DFT results

1. Sr-Ca-Al compound SrCaAl [#12]: r2SCAN (remark: metallic, and in good metals electrons carry most of the heat) bulk/shear modulus ratio 1.67, longitudinal sound velocity vL 4.29 km s⁻¹, shear-wave speed cs 2.47 km s⁻¹, Debye sound velocity vD 2.74 km s⁻¹, T_Debye 242 K, minimum phonon thermal conductivity 0.45 W/mK
2. ZnNi9O10 [P-1]: r2SCAN+U bulk/shear modulus ratio 2.03, longitudinal sound velocity vL 7.17 km s⁻¹, shear-wave speed cs 3.91 km s⁻¹, Debye sound velocity vD 4.36 km s⁻¹, T_Debye 619 K, minimum phonon thermal conductivity 1.9 W/mK